Calculated properties

vacuum-separated Hf0.5Zr0.5O2 (001) slab containing 6 cation layers and constructed from the monoclinic structure (space group P21/c), Hf/Zr planar ordering, 2×1 surface supercell, bare, 1 Be_Hf and 1 V_O per 53 Å² cell, dopants in the outermost cation layer at the face that was at the lower vacuum level before doping by PBEsol on r2SCAN+rVV10 geometries (remark: the same calculation in r2SCAN+rVV10 missed its lab check) → E(Be at site) − E(Be at mid-film), negative if favorable -1.822 eV per Be
unsupported (001) nanosheet comprising 6 cationic layers of orthorhombic Pca21-ZrO2, polar axis ∥ c, per 1×2 cell of 53 Å²: 2 OH⁻ on the positive face, 2 H⁺ on the negative face, 1 Be-for-Zr substitutions, 1 O vacancy, with Be in the surface cation layer at the negative end of the polarization by PBEsol on r2SCAN+rVV10 geometries (remark: the same calculation in r2SCAN+rVV10 missed its lab check; includes a rearrangement of a face with the dopants in the middle) → E(Be at site) − E(Be at mid-film), negative if favorable -1.209 eV per Be